Computed values

transition-state theory on optB88-vdW//r²SCAN+rVV10 (no better than guessing on published processes) predicts that the initial uptake of MoO2Br2 after the inhibitor (dimethylamino)trimethylsilane (100 Pa; a full layer wherever it stays) on uncovered TiN(100) compared with amorphous SiO2 having an OH density of 4.1 nm⁻² (p_precursor = 10 Pa) (remark: r2SCAN+rVV10 missed its lab check on sticking probabilities; first steps on ideal surfaces, not a film's selectivity; one patch of a glass that a learned potential made; the slab has a lower form; this approach missed its lab check on selectivity) has a log₁₀ of the uptake-rate ratio of TiN(100) to SiO2 at 250 °C of 13.2.